Calculated properties

We ran DFT-PBEsol on Al3In2BN6 in P1 and found that its K_0 is 197 GPa.
We ran DFT-PBEsol on K2AgInCl6 in Fm-3m and found that its K_0 is 34 GPa.
When Ce3ZrO8 in Pm-3m is calculated with MACE-MPA-0 (machine-learned potential), the K_0 is 188 GPa.
We ran PBEsol+D3 on AlInN2 in P-4m2 and found that its K_0 is 161 GPa.
When ordered WSe0.25Te1.75 in Pm is calculated with rVV10, the K_0 is 41 GPa.
We ran MACE-MPA-0+D3(BJ) (machine-learned potential) on HfZrN2S in Cm and found that its K_0 is 166 GPa.
When ordered PdSi0.5Ge0.5 in Pmc2_1 is calculated with PET-MAD-S 1.6 (machine-learned potential), the K_0 is 133 GPa.
When Ru3Al in Immm is calculated with SevenNet-l3i5 (machine-learned potential) (remark: doubtful: it relaxed to a cell whose proportions differ from the given one's by over 8%), the K_0 is 249 GPa.
When PdAuSn8 in C222 is calculated with DFT-PBEsol, the K_0 is 65 GPa.
We ran PET-MAD-S 1.6+D3(BJ) (machine-learned potential) on ordered Ba0.25Sr1.75ZnS3 in Pm and found that its K_0 is 53 GPa.
We ran DFT-PBEsol on CdZn2SeTe2 in P3m1 and found that its K_0 is 50 GPa.
When Sc3CuS3Te2 in P-62m is calculated with MACE-MPA-0 (machine-learned potential), the K_0 is 39 GPa.
We ran DFT-PBEsol on MgZn2S2Se in P3m1 and found that its K_0 is 66 GPa.
When Ba2ZrPbO6 in I4/m is calculated with r²SCAN+rVV10, the K_0 is 146 GPa.
We ran DFT-PBE on ordered AlAs0.25P0.75 in Pm and found that its K_0 is 70 GPa.
We ran rigid-ion Morse (force field) on Ba4ZrSnTi2O12 in Pmm2 (remark: doubtful) and found that its K_0 is 164 GPa.
We ran MACE-MPA-0 (machine-learned potential) on AlB2N2P in Imm2 and found that its K_0 is 160 GPa.
When W12TaMo in P-1 is calculated with PET-OMat-S (machine-learned potential), the K_0 is 284 GPa.
We ran DFT-PBEsol on Pb6S5Se in P-3m1 and found that its K_0 is 59 GPa.
When TiTaGe2Si2 in C2 is calculated with PET-MAD-S 1.6 (machine-learned potential), the K_0 is 144 GPa.
When Ni2AuSn in Cmcm is calculated with PET-OMat-S (machine-learned potential), the K_0 is 144 GPa.
We ran Stillinger-Weber (force field) on Cd6SeSTe4 in Cm and found that its K_0 is 47 GPa.
When Cs5Sr2Bi2Sb in I4mm is calculated with PET-OMat-S+D3(BJ) (machine-learned potential), the K_0 is 15 GPa.
When In6Te3Se2S in Cm is calculated with PET-OMat-S+D3(BJ) (machine-learned potential), the K_0 is 26 GPa.